compound & space group & system & theory & remark & result \\
\hline
isolated Cl⁰–Pt⁰ atom pair & - & lowest electronic state found, relative to the separate atoms & scalar-relativistic ωB97M-V & not checked against measurements; lacks spin-orbit coupling, which matters here & V(r = 1.6 Å) 4.171 eV; V(r = 1.8 Å) -1.229 eV; V(r = 2 Å) -3.028 eV \\
the gas-phase dissociative electron attachment e⁻ + Sn(OAc) → Sn + OAc⁻ & - & - & ωB97M-V//ωB97X-D3(BJ) & not checked against measurements; an atom's spin-orbit lowering may be too small & thermodynamic threshold (T = 0 K) 0.87 eV \\
SiN on Si-terminated tetragonal MoSi$_{2}$(112) & - & - & rev-vdW-DF2 & the surface itself rearranges & minimum adsorbate–surface N–Si distance 1.81 Å; minimum adsorbate–surface N–Mo distance 2.26 Å; nearest-neighbour distance from adsorbate Si to surface Si 2.45 Å; minimum adsorbate–surface Si–Mo distance 2.68 Å; N–Si bond length in the adsorbate 1.88 Å \\
the gas-phase dissociation GaCl2(PH3)⁻ (in loosely held pieces) → GaCl(PH3) + Cl⁻ & - & - & ωB97M-V//ωB97X-D3(BJ) & not checked against measurements & energy of dissociation at 0 K 1.51 eV \\
peroxide defect (q = +2) formed by hole self-trapping in amorphous In-Ga oxide with In:Ga = 1:5 & - & on atoms within a few Å of an O site at the top of the valence band, originally bonded to Ga at 1.82 Å, Ga at 2.07 Å, In at 2.08 Å & HISS & a learned potential made the glass; not checked against measurements, and a related check on crystals missed; one site in one model & (2+/0) charge transition level below the CBM 2.79 eV; (2+/0) charge transition level above the VBM 1.39 eV \\
anatase TiO2 with 1 N for O and 1 F for O in 8 formula units & - & lowest arrangement found, stress-free, space group Cmm2, the ideal anatase cell's axes a ≤ b & DFT-LDA & not checked against measurements & cell parameter a 3.748 Å; unit-cell edge length b 3.776 Å; length of lattice vector c 9.451 Å; cell volume per formula unit 33.44 Å³ \\
the aqueous oxidation of the Si-H bond of Si(SiH3)3-H (a cluster model of silicon) by peracetic acid & - & 3 further explicit waters, etchant at 1 mol/L, one-step oxidation & LC-ωPBE-D3(BJ)/SMD//B3LYP-D4 & this method missed its lab check; B3LYP-D4 and ωB97M-V disagree, so the saddle may be misplaced & Gibbs free energy barrier at 25 °C (largest rise from the reactants or any preceding minimum) 165.2 kJ/mol; log₁₀(k$_{TST}$/s⁻¹) per bond (25 °C, [etchant] = 1 M) -16.2 \\
gas-phase dissociation TiF2(NMe2)2⁺ → TiF2(NMe2)⁺ + NMe2 & - & - & ωB97M-V//ωB97X-D3(BJ) & not checked against measurements & energy of dissociation at 0 K 2.90 eV \\
isolated Mo adatom on 2 ML of pseudomorphic Zn on Cu(111) & - & - & transition-state theory on r2SCAN+rVV10 & not checked against measurements; the adatom is metastable, as it's lower once it enters or rearranges the surface; functionals disagree on its spin; the added element's arrangement is assumed; only a scale, as the barrier is under 3 kT & hopping rate per path in the easiest direction at 100 °C 8.2e+11 s⁻¹; hopping rate per path in the easiest direction at 250 °C 1.6e+12 s⁻¹; hopping rate per path in the easiest direction at 400 °C 2.4e+12 s⁻¹ \\
SiCl3N(CH3)2 adsorbed on Ru/Si-terminated CsCl-type RuSi(110) & - & - & detailed balance with unit sticking on rev-vdW-DF2 & this method missed its lab check on binding energies & log₁₀ of the desorption rate coefficient in s⁻¹ at 200 °C 10.2; log₁₀ of the desorption rate coefficient in s⁻¹ at 300 °C 11.4; log₁₀ of the desorption rate coefficient in s⁻¹ at 400 °C 12.2 \\
bare RuAl (110) substrate & - & surface Al atom (bonded to 6 Ru and 3 Al, and to Ti of the adsorbate; level with the adsorbate-free surface's top heavy atom) beside intact adsorbed Ti(NMe2)4, coverage 1.00 per nm² & r2SCAN+rVV10 & - & Al-Ru bond length (min) 2.57 Å; longest Al–Ru bond 2.64 Å; smallest bond length d(Al–Al) 2.89 Å; Al-Al bond length (max) 2.98 Å; Al–Ti bond length to the adsorbate 3.01 Å \\
H-passivated Si(100)-2×1 with each dimer atom bonded to one H & - & reaction Si-H* + TiI4 → Si-TiI3* + HI, 1.18 nm² cell & r2SCAN+rVV10 & this method missed its lab check on barriers & E$_{a}$ from the adsorbed state 1.70 eV; E$_{TS}$ relative to the separated reactants 1.25 eV \\
bare Rh(111) surface & - & O atom (bonded to H and C) of intact adsorbed EtCOOH, coverage 1.01 per nm² & RPBE ΔSCF on r2SCAN+rVV10 geometries & not checked against measurements & core-level O 1s binding-energy shift (relative to O bonded to H and C in gaseous EtCOOH, after adding the adsorbate-free surface's work function) -1.85 eV \\
amorphous-phase InGaZnO$_{4}$ & - & O atom (bonded to 3 In and 1 Zn; 3.13 Å from the defect) at an O vacancy holding one H (charge -1; as H on metal; the missing O was bonded to 1 In, 1 Ga and 1 Zn; nearest metals In at 1.6 Å, Ga at 1.7 Å, Zn at 2.5 Å, Zn at 2.7 Å and Ga at 3.7 Å) & r2SCAN meta-GGA & such values missed their lab check; a learned potential made the glass; metals trap two of the electrons, and in HSE06 such forms are almost never as stable as charge +1; the sign means little, as η is near 1 & C_Q (e²qQ/h) of ¹⁷O -2.58 MHz; EFG asymmetry parameter η 1 \\
a-In–Ga–Zn–O with cation ratio In:Ga:Zn = 2:1:1 & - & O atom (bonded to 4 In; 3.21 Å from the defect) at interstitial H (charge -1; as H on metal; nearest metals Ga at 1.5 Å, In at 2.3 Å, In at 2.9 Å, In at 3.1 Å and In at 3.3 Å) & HSE06 on r2SCAN geometries & such values missed their lab check; a learned potential made the glass; usually not the lowest form at this charge; includes a lasting rearrangement of the glass & C_Q (e²qQ/h) of ¹⁷O 3.11 MHz \\
otherwise clean 2×1-reconstructed Ge(001) under an in-plane strain of +1.5% & - & reaction Cl* + H* → HCl(g) (recombinative desorption) at neighbouring atoms of two dimers in one row (Ge-Cl and Ge-H), 2.64 nm² cell & r2SCAN+rVV10 & - & ZPVE correction to the activation barrier -0.07 eV; difference in zero-point energy between the separated products and the reactant state (products minus reactant) -0.05 eV \\
β-Si$_{3}$N$_{4}$(0001) functionalized with NH$_{2}$ at 6.0/nm² and NH at 6.0/nm² & - & band of the wag of NH2 bonded to two Si (one mode per cell) at the reacting site before the step N-MoF5* + N2H4 → N-MoF4(NHNH2)* + HF (earlier: MoF6 binds at N-H and loses F as HF; one surface proton had also moved), 1.5 nm² cell & rev-vdW-DF2 & such values missed their lab check in r2SCAN+rVV10 & ω$_{harm}$ 1236 cm⁻¹ \\
quartz (silica) & P3$_{2}$21 & B at an interstitial site, charge +1, C1 symmetry, local vibrational mode: the highest of 3 & RPBE at r2SCAN's lattice & its lab check passed, but had no case like this; the structure may be metastable in r2SCAN & harmonic vibrational wavenumber 1552 cm⁻¹ \\
the transition state of the gas-phase oxidative addition WCp2 + H2O → WHCp2(OH) & - & singlet path & ωB97X-D3(BJ) & - & interatomic distance R(O-H) of the cleaving bond 1.25 Å; bond order (Mayer) of the O–H bond undergoing cleavage 0.44; bond-forming W···O distance 2.23 Å; Mayer's bond order for the nascent tungsten-oxygen bond 0.46; bond-forming W···H distance 1.82 Å; Mayer's bond order for the nascent tungsten-hydrogen bond 0.45 \\
isolated Y⁰–Pb⁰ atom pair & - & lowest electronic state found, relative to the separate atoms & scalar-relativistic r2SCAN & not checked against measurements; lacks spin-orbit coupling, which matters here & V(r = 1.1 Å) 188.7 eV; V(r = 1.2 Å) 126.6 eV; V(r = 1.3 Å) 86.20 eV; V(r = 1.4 Å) 59.16 eV; V(r = 1.5 Å) 40.62 eV; V(r = 1.6 Å) 27.58 eV \\
OH adsorbed on hydroxylated monoclinic ZrO2(-111), with 4.5 bridging OH per nm² & - & coverage 0.75 per nm², intact & HSE06-D3//r2SCAN+rVV10 & not checked against measurements & E$_{ad}$ (negative values indicate attraction to the surface) -1.38 eV \\
wurtzite GaN with hafnium substituted on 18.8% of cation sites and a compensating cation-vacancy concentration of 6.25% of cation sites & - & stress-free, one quasi-random Ga36Hf9N48 cell & r2SCAN+rVV10 & not checked against measurements & static relative permittivity ε$_{r}$ normal to c at constant strain 10.49; static k value along c at fixed strain 15.61 \\
the aqueous oxidation of the Ge-Ge bond of Ge(GeH3)2F-GeH3 (a cluster model of germanium) by peracetic acid & - & 3 further explicit waters, etchant at 1 mol/L, one-step oxidation & LC-ωPBE-D3(BJ)/SMD//B3LYP-D4 & this method missed its lab check; the change with temperature is unreliable; ωB97M-V's barriers for Ge and SiGe are far above those from measured etch rates & log₁₀(k$_{TST}$/s⁻¹) per bond (80 °C, [etchant] = 1 M) -10.6 \\
Si–H bond scission in Si(OH)F$_{2}$-H by F⁻(aq) & - & 3 further explicit waters, etchant at 1 mol/L, associative path & ωB97M-V/SMD//B3LYP-D4 & this method missed its lab check; the change with temperature is unreliable & Gibbs free energy barrier at 80 °C (largest rise from the reactants or any preceding minimum) 100.9 kJ/mol; log₁₀(k$_{TST}$/s⁻¹) per bond (80 °C, [etchant] = 1 M) -2.1 \\